We ran HSE06 hybrid DFT on a (101)-cut slab of LaY₂Sc₂ (film thickness ~12 Å, plane indexed on the ordered lattice, Hf replacing the outermost Sc atoms) and found that its calculated E_gap is 0.00 eV. We ran DFT-LDA on a (100) slab of YSc₄AlN₆ in C2/m, #12 (4.7 Å thick) (remark: doubtful: the cell's symmetry or starting geometry may have kept it from a lower structure) and found that its calculated E_gap is 0.00 eV.